{"formula": "PdCoGaAl", "sg": "P4mm", "case": "under 6 GPa", "xc": "PET-OMat-S (machine-learned potential)", "average volume per atom [Å^3/atom]": 12.8}
{"formula": "ordered Sn₀.₂₅Ge₀.₇₅", "sg": "P3m1", "xc": "DFT (PBEsol)", "unit cell dimension a [Å]": 4.162, "c-axis length [Å]": 13.70, "density ρ [g cm⁻³]": 5.440, "⟨d_NN⟩ [Å]": 2.521}
{"formula": "RuSi", "sg": "P2₁3", "case": "same cell size and shape as CoSi", "xc": "r2SCAN meta-GGA", "Voigt–Reuss–Hill shear modulus [GPa]": 220.6, "VRH-averaged elastic modulus E [GPa]": 588.6, "elastic stiffness constant C11 [GPa]": 879.2, "elastic stiffness constant C12 [GPa]": 446.1, "elastic stiffness constant C44 [GPa]": 223.4}
{"formula": "ordered Hf₀.₅Ti₀.₅I₄", "sg": "P2", "case": "uniaxial [010] strain of +1%", "xc": "PBE+D3(BJ)", "average volume per atom [Å^3/atom]": 38.4}
{"formula": "CoNiAl₂", "sg": "Pm", "case": "biaxially strained by +1.6% in the (001) plane", "xc": "DFT (PBEsol)", "average volume per atom [Å^3/atom]": 12.3}
{"formula": "Ga5AlP6", "sg": "C222", "case": "+2.4% biaxial strain in the (001) plane", "xc": "HSE06@PBE", "computed band-gap energy [eV]": 1.91}
{"formula": "Ga6Se7", "sg": "P21/m", "case": "+1.5% biaxial strain in the (001) plane", "xc": "DFT (PBEsol)", "average volume per atom [Å^3/atom]": 21.4}
{"formula": "VWN₂Se₂", "sg": "P4/mmm", "case": "biaxially strained by +3% in the (001) plane", "xc": "DFT-LDA", "magnetic moment per atom [μB per atom]": 0.12}